DFT results

## conversion of adsorbed Mo(acac)3 into adsorbed Mo(CH$_3$C(O)CC(CH$_3$)O)(acac)2 plus adsorbed H on Mo(110) covered beforehand with 14.3 Al per nm², 1.75 nm² cell, acac: acetylacetonate
RPBE//rev-vdW-DF2 results
remark: the clean surface was searched harder than the layer; it binds differently on the clean surface
energy of the transition state less that on the clean surface, both relative to the gas: 3.08 eV